First-principles data

[HSE06 on r2SCAN+rVV10 geometries] Zn/Nb co-doped rocksalt GaN with 33.3% Zn and 16.7% Nb on the cation sites, zero pressure, one Ga24Zn16Nb8N48 SQS (remark: not checked against measurements): valence band top measured from that of the wurtzite phase, using anion alignment = -0.62 eV, LUMO level relative to the wurtzite phase's LUMO, aligned at the anions = -0.33 eV